Formula & Space group & System & Method & Remark & Result \\
\hline
InPt2Ca2 & C2/c, #15 & - & r2SCAN & - & calculated E_g 0.00 eV \\
Mo2WV2 & R-3m, #166 & - & MACE-MPA-0 (machine-learned potential) & - & second-order elastic constant C44 119.5 GPa; Poisson's ratio from the Hill-averaged bulk and shear moduli 0.351; v_L (polycrystal) 6.182 km/s; transverse acoustic velocity v_T in polycrystalline form 2.962 km/s; θ_D from elastic constants 402.8 K \\
MgFeBi2O6 & R3 & Ca substituting for Mg, 1 in 4 & HSE06 & - & total spin moment per cell 14 Bohr magnetons; highest spin moment of any atom 3.466 Bohr magnetons \\
2H-copper aluminum oxide & - & B-on-Cu substitution, 1 in every 8 substituted & optB88-vdW & doubtful: it includes the strain energy of another functional's geometry & substitutional energy 1.99 eV \\